compound	theory	valence band offset Ev(GeTe) − Ev(Sb2Te2Se) [eV]	conduction band offset Ec(GeTe) − Ec(Sb2Te2Se) [eV]
R3m GeTe(11-20) on R-3m Sb2Te2Se(0001)	r2SCAN+rVV10 with HSE06 band edges	0.0424	0.541